{"compound": "CsGaH2", "space_group": "Cmcm", "method": "r2SCAN meta-GGA", "formation energy [eV atom⁻¹]": -0.31}